DFT results

- slab model of the antipolar orthorhombic Pbca Hf0.5Zr0.5O2 (210) surface (free-standing, 3 cation layers), Miller indices referred to a 10.0 × 5.2 × 5.1 Å cell, alternating Hf and Zr planes, clean surface: r2SCAN+rVV10 (remark: not checked against measurements; it may have no barrier to the lower form; only metastable; the k-mesh can miss a band edge) ionisation energy (mean of both faces) 5.24 eV, electron affinity (mean of both faces) 1.87 eV, theoretical band gap (counting any surface states) 3.37 eV
- gas-phase ion-pair formation e⁻ + TiCl4(PMe3) → TiCl3(PMe3)⁺ + Cl⁻ + e⁻: ωB97M-V//ωB97X-D3(BJ) (remark: not checked against measurements) thermochemical threshold energy at 0 K 6.54 eV
- La2 Sn1 Zn5 (space group Cmcm), r²SCAN geometry, a < c < b setting: r2SCAN + Boltzmann transport with a constant relaxation time (remark: this method missed its lab check on Hall coefficients for a constant mean free path; the mean Hall coefficient's sign depends on the scattering that is assumed; so anisotropic that a polycrystal's value can lie far from the mean) ordinary weak-field Hall coefficient at 295 K (negative if electron-like) (field along a) -5.85 ×10⁻¹⁰ m³/C, ordinary weak-field Hall coefficient at 295 K (negative if electron-like) (field along b) 1.70 ×10⁻¹⁰ m³/C, ordinary weak-field Hall coefficient at 295 K (negative if electron-like) (field along c) 7.70 ×10⁻¹⁰ m³/C, ordinary weak-field Hall coefficient at 295 K (negative if electron-like) (averaged over directions) 1.18 ×10⁻¹⁰ m³/C
- the gas-phase ion-pair formation e⁻ + GeF4(SMe2) → GeF3(SMe2)⁺ + F⁻ + e⁻: B2GP-PLYP-D3(BJ)//ωB97X-D3(BJ) (remark: not checked against measurements) thermochemical threshold energy at 0 K 8.41 eV
- gaseous MgCpBr, name: bromo(cyclopentadienyl)magnesium: ωB97M-V without VV10//ωB97X-D3(BJ) dipole moment 3.02 D
- manganese-doped ZrO2 in the polar Pca2_1 phase, Mn on 6.25% of cation sites with compensating V_O on 3.12% of O sites, stress-free, one Zr30Mn2O62 SQS, monodomain, 1 = long axis, 3 = polarization direction with fluorite as the nonpolar reference: r2SCAN (remark: not checked against measurements) elastic constant C11 321 GPa, elastic constant C22 355 GPa, elastic constant C33 364 GPa, elastic constant C23 123 GPa, elastic constant C13 100 GPa, elastic constant C12 125 GPa
- gaseous Ir(C2H4)2⁻, singlet, anion of: bis(ethylene)iridium: ωB97X-D3(BJ) shortest Ir-C distance (center to ligand) 2.039 Å, longest Ir-C distance (center to ligand) 2.100 Å, C2H4-Ir-C2H4 angle 143 degrees
- surface-bound Si(CH3)(N(C(CH3)(NCH3))(CH3)) on a (111)-oriented copper substrate: RPBE//rev-vdW-DF2 (remark: the same calculation in rev-vdW-DF2 missed its lab check) formation energy (against CH4(g), NH3(g), SiH4(g) and H2(g)) 6.17 eV
- CH3CH2NHCH3 adsorbed on the Ni (111) facet: detailed balance with unit sticking on rev-vdW-DF2 (remark: this method missed its lab check on binding energies) log10 of the desorption rate constant in s⁻¹ (200 °C) 5.4, log10 of the desorption rate constant in s⁻¹ (300 °C) 7.4, log10 of the desorption rate constant in s⁻¹ (400 °C) 8.8
- the aqueous cleavage of the Si-N bond of Si(NH2)F2-NH2 (a cluster model of silicon nitride) by acid hydrolysis with H3O⁺, 3 further explicit waters, etchant at 1 mol/L, associative path: ωB97M-V/C-PCM//B3LYP-D4 (remark: this method missed its lab check; the change with temperature is unreliable; another path, with a much lower barrier, may be taken instead; ωB97M-V's Si-N barriers are far below those from measured etch rates) log10 of the Eyring rate per bond in s⁻¹ (80 °C, 1 mol/L of etchant) 2.9, log10 of the Eyring rate per bond in s⁻¹ (160 °C, 1 mol/L of etchant) 4.9
- Al1 Pt1 (space group P2_13), Al antisite on the Pt site (Al_Pt): RPBE + defect scattering theory (remark: not checked against measurements; only the initial slope, as a whole at.% may add far less; may not be converged with the cell's size) residual resistivity in the dilute limit 31.7 μΩ cm per at.%
- α-quartz silica, N–Sn complex (N_O–Sn_Si), charge 0, spin 1/2, about C1 symmetry, nucleus: O with 2 Si at 1.61 Å, 3.01 Å from the atom with the most spin: PBEsol on HSE06 geometries isotropic ¹⁷O hyperfine coupling a -2.59 MHz, axial ¹⁷O hyperfine coupling b (A∥ = a + 2b) -1.56 MHz, quadrupole coupling eQVzz/h of ¹⁷O -5.27 MHz, net spin on the atom (in its Voronoi cell) 0.009 electrons
- gas-phase electron-impact dissociative ionization AsH2 + e⁻ → H⁺ + AsH + 2e⁻: CCSD(T)//ωB97X-D3(BJ) (remark: not checked against measurements) thermochemical threshold energy at 0 K 16.50 eV
- clean silicon (001) 2×1 surface with one germanium atom in the nearest like top-layer site not bonded to the site, reaction SiH4(g) → SiH3* + H* (dissociative adsorption) at the two atoms of one dimer (bare Si and bare Si), periodic surface cell, 2.36 nm²: transition-state theory on HSE06-D3(BJ)//r2SCAN+rVV10 (remark: r2SCAN+rVV10 missed its lab check on barriers) log10 of the rate constant of crossing the barrier in s⁻¹ (from the adsorbed state, 800 °C) 10.7, log10 of the rate constant of crossing the barrier in s⁻¹ (from the adsorbed state, 1000 °C) 10.9
- a-InZnO (In:Zn = 1:1), O atom (bonded to 2 In and 2 Zn; 2.65 Å from the defect) at interstitial H (charge -1; as a hydroxyl; nearest metals In at 2.6 Å, Zn at 2.6 Å, In at 2.6 Å, Zn at 2.7 Å and In at 2.9 Å): HSE06 on r2SCAN geometries (remark: such values missed their lab check; a learned potential made the glass; it may ionize in a larger cell; metals trap two of the electrons, and in HSE06 such forms are almost never as stable as charge +1) quadrupole coupling C_Q of ¹⁷O 2.68 MHz
- neutral Na atom interacting with a neutral Sn atom in vacuum, lowest-lying state found, measured from the free-atom dissociation limit: scalar-relativistic LDA (remark: not checked against measurements) interaction energy (2 Å apart) 1.054 eV, interaction energy (2.2 Å apart) -0.279 eV, interaction energy (2.4 Å apart) -0.977 eV
- β-gallium oxide (space group C2/m), Fe substituting for Ga (Fe_Ga), charge +1, spin 2, on the Ga site with 6 O at a mean 2.00 Å, about C1 symmetry, nucleus: Fe with 6 O at 1.84 to 2.16 Å, part of the defect and with the most spin: HSE06 (remark: the ground state is unsure) net spin on the atom (in its Voronoi cell) 3.642 electrons, net s spin on the atom (in its PAW sphere) 0.017 electrons, net p spin on the atom (in its PAW sphere) 0.028 electrons, net d spin on the atom (in its PAW sphere) 3.572 electrons
- HF adsorbed on a free monolayer of WSe2, coverage 0.66 per nm², intact: RPBE-D3//r2SCAN+rVV10 (remark: not checked against measurements) adsorption energy (negative if bound) -0.15 eV
- In-Ga-Zn oxide (amorphous, 2:1:2 metal atomic ratio), O atom (bonded to 2 In, 1 Ga and 1 Zn; to 1 In, 1 Ga and 1 Zn without the defect; 3.16 Å from the defect) at interstitial H (charge -1; as a hydroxyl; nearest metals Zn at 2.5 Å, In at 2.7 Å, Ga at 2.7 Å, Ga at 2.9 Å and Ga at 3.0 Å): r2SCAN (remark: not checked against measurements; a learned potential made the glass; it may ionize in a larger cell; metals trap two of the electrons, and in HSE06 such forms are almost never as stable as charge +1; includes a lasting rearrangement of the glass; without the cell's charged background, about 0.2 eV higher per unit of positive charge; with the core hole its sign may differ) initial-state O 1s binding-energy shift (relative to its element's mean in the defect-free film) 0.05 eV, initial-state O 1s binding-energy shift (relative to the same atom without the defect) 0.23 eV
- cyclo[CH(SiI3)CHCHCHCH] adsorbed on Si-terminated MnP-type RhSi(011) (axes b < a < c): detailed balance with unit sticking on r2SCAN+rVV10//rev-vdW-DF2 (remark: the same calculation in rev-vdW-DF2 missed its lab check on binding energies) log10 of the desorption rate constant in s⁻¹ (200 °C) -2.3, log10 of the desorption rate constant in s⁻¹ (300 °C) 1.6, log10 of the desorption rate constant in s⁻¹ (400 °C) 4.3
- Si-decorated Σ3(111)/[1-10] coherent twin GB in fcc-Rh, replacing Rh, 1.33 solute atoms per nm²: r2SCAN shortest Si-Rh distance 2.65 Å, Bader charge of the Si solute 0.68 e, expansion normal to the boundary, relative to the clean one -0.01 Å
- a-InGaZnO4, Ga atom (bonded to 5 O; 3.71 Å from the defect) at interstitial H (charge -1; as H on metal; nearest metals Zn at 1.7 Å, Zn at 1.7 Å, In at 2.6 Å, Ga at 3.3 Å and Zn at 3.3 Å): LAK on r2SCAN geometries (remark: such values missed their lab check; a learned potential made the glass; usually not the lowest form at this charge) quadrupole coupling C_Q of ⁷¹Ga 9.6 MHz
- amorphous In-Ga-Zn oxide (In:Ga:Zn = 1:1:2), O vacancy (charge +1; the missing O was bonded to 2 Ga and 1 Zn; nearest metals Ga at 1.7 Å, Ga at 2.2 Å, Ga at 3.1 Å, Zn at 3.3 Å and Zn at 3.4 Å): r2SCAN (remark: not checked against measurements; a learned potential made the glass; this form is never the stable one in HSE06) standard deviation of the whole ESR pattern from In, Ga and H hyperfine splittings 68.9 mT, standard deviation of the whole ESR pattern from In, Ga and H hyperfine splittings (without the nucleus that adds most) 33.2 mT, participation ratio of the spin (as a share of a cell of about 160 atoms) 0.048
- elementary step SiH2I2* → SiH2I* + I* on the Ni-terminated (100) surface of δ-Ni2Si (axes b < a < c): r2SCAN+rVV10//rev-vdW-DF2 (remark: the same calculation in rev-vdW-DF2 missed its lab check; it probably has a faster way to split) energy of the transition state relative to the gas-phase reactant -2.51 eV
- O interstitial in an amorphous In-Ga mixed oxide (In:Ga = 2:1 by moles of metal), site relaxing to a peroxide at q = 0, d(O–In) = 2.10, 2.12 Å on the first O and 2.27, 2.33 Å on the second, EF = E_CBM, μ_O = ½E(O2): r2SCAN (remark: a learned potential made the glass; not checked against measurements, and a related check on crystals missed; a single hole may be bound too weakly; one site in one model) formation energy (charge -1) 0.68 eV
- gas-phase reaction [BH2(vinyl)]2 → 2 BH2(vinyl): CCSD(T)//PBE0-D3(BJ) (remark: not checked against measurements) dissociation enthalpy at 298 K 118.1 kJ/mol
- L12 Pt3Ag: PBEsol (remark: not checked against measurements) electron-phonon coupling constant λ 0.352, transport electron-phonon coupling constant λ_tr 0.326, logarithmic average phonon energy ω_log 11.9 meV
- cyclo[C(CH2CH3)(SiH3)CHCHCHCH] adsorbed on Si-terminated NiSi2(111): rev-vdW-DF2 zero-point energy change on adsorption 0 eV, net Bader charge on the adsorbate -1.04 e, work function change on adsorption (one adsorbate per 1.15 nm²) -0.35 eV, highest harmonic wavenumber of the adsorbate 3092 cm-1
- 4-atom Bi cluster on the Mo(110) surface, lowest-lying isomer found, unreacted with the support: RPBE (remark: the same calculation in r2SCAN+rVV10 missed its lab check; a much lower form may have been missed) binding energy per atom against isolated adatoms (positive if bound) -0.14 eV, energy to detach one atom as an isolated adatom -0.21 eV, binding energy per atom against free atoms (positive if bound) 3.60 eV, energy to split into adsorbed clusters of 2 and 2 atoms -0.30 eV
- the gas-phase dissociative electron attachment e⁻ + IrCl3Br → IrCl3⁻ + Br: r2SCAN-D4//ωB97X-D3(BJ) (remark: not checked against measurements; includes a large, rough spin-orbit shift; a ground state's spin is unsure) thermochemical threshold energy at 0 K -0.95 eV
- In-Ga-Zn oxide (amorphous, 5:1:3 metal atomic ratio), O atom (bonded to 1 Ga and 2 Zn; 3.09 Å from the defect) at interstitial H (charge -1; as H on metal; nearest metals In at 1.8 Å, Zn at 1.9 Å, In at 2.7 Å, Zn at 2.8 Å and Zn at 3.6 Å): r2SCAN (remark: such values missed their lab check; a learned potential made the glass; usually not the lowest form at this charge) quadrupole coupling C_Q of ¹⁷O 4.94 MHz, field-gradient asymmetry η 0.30
- RuAl (ruthenium aluminide) (space group Pm-3m), unsupported 1.12-nm-thick nanosheet with (111) faces, made, conduction along [10-1] at 300 K, ordered array of 6.5 hydrogen adatoms per nm² on the upper face of 13 atomic layers ending in aluminum on both sides: r2SCAN (remark: not checked against measurements) ballistic conductance per width (Fermi level shifted by -0.2 eV) 13.0 G₀/nm, ballistic conductance per width (Fermi level shifted by -0.1 eV) 12.3 G₀/nm, ballistic conductance per width (Fermi level shifted by +0.1 eV) 10.3 G₀/nm, ballistic conductance per width (Fermi level shifted by +0.2 eV) 9.22 G₀/nm